polar orthorhombic (Pca21) Hf₀.₅Zr₀.₅O₂ with Mg on 3.12% of the cation sites and compensating vacancies on 1.56% of the O sites, film orientation (001), biaxial strain +3%, one Zr₁₆Hf₁₅MgO₆₃ SQS, switching path: uniform, polar ↔ spacer layer swap / r²SCAN+rVV10 / V‡ per cation site: 35.04 Å³ / calculated band gap E_g (at the transition state): 4.05 eV
dissociation of adsorbed H₂O₂ into adsorbed OOH and H on Pt(111) / rev-vdW-DF2 / stretched O-H bond length in the TS geometry (bond breaking): 1.46 Å / absolute value of the transition-state imaginary frequency, frozen slab: 664 1/cm / net Bader charge on the adsorbate in the activated complex: -0.08 e / change in forward activation energy on including zero-point energy: -0.15 eV
alpha-aluminium oxide (R3̄c, No. 167), Agᵢ, spin-1/2 center with charge 0 and roughly C3 symmetry / DD-PBE0 on HSE06 geometries (remark: this charge is never the stable one) / N↑ − N↓ summed over all Ag atoms: 0.18 electrons / N↑ − N↓ summed over all Al atoms: 0.35 electrons / N↑ − N↓ summed over all O atoms: 0.46 electrons
WCl5 adsorbed on Si-terminated tetragonal WSi2(112) precovered with 7.2 H per nm², 1.24 nm² cell / RPBE//rev-vdW-DF2 (remark: the same calculation in rev-vdW-DF2 missed its lab check on clean surfaces; the layer rearranges into a higher form than its reference, and a lower one may exist) / adsorption energy E_ads (negative = bound): 0.01 eV / weakening of adsorption relative to the clean surface (positive if weaker): 1.33 eV
4H-SiC(0001) with one OH on every top-layer Si atom, ordered monolayer of the silanetriol C4H12O3Si (O-H* + R-Si(OH)3 → O-Si(OH)2R* + H2O, R = butyl), packing density 4.07 molecules/nm², 1 per supercell / optB88-vdW on rev-vdW-DF2 geometries (remark: this kind of calculation missed its lab check; on the hexagonally stacked one of this polytype's two terraces; such changes were mostly too negative; the silanes aren't cross-linked; the uncoated slab has two close forms, which differ in work function) / work function shift ΔΦ on coating (vacuum-level step, excluding band bending): 0.82 eV
reaction of GeH₄ with H₂O₂ to form GeH₃OOH and H₂ in the gas phase / r²SCAN-D4//ωB97X-D3(BJ) / enthalpy of reaction at 298 K: -18.2 kJ/mol
cubic zinc(II) sulfide, P_S, net spin moment: 0 μB for charge +3, 1 μB for charge +2 / DD-r²SCAN (remark: it has rearranged away from the named sites; one charge is never the lowest (negative U); one vibration describes it poorly; from an extrapolated curve; such values missed their lab check) / Huang–Rhys factor S for relaxation in charge state +3 from the geometry of charge state +2: 36
adsorbed Zr(CH₃)F₃ on the Al-terminated ZrAl₃(110) slab in the D0₂₃ structure / rev-vdW-DF2 / shortest bond between an Zr atom of the adsorbate and an Zr atom of the surface: 2.90 Å / smallest bond length between Zr of the adsorbate and Al of the surface: 2.92 Å / smallest bond length between C of the adsorbate and Al of the surface: 2.19 Å / smallest bond length between F of the adsorbate and Al of the surface: 1.89 Å / d(Zr–C) in the adsorbate: 2.39 Å / r_max(C–H), adsorbate-internal bonds: 1.11 Å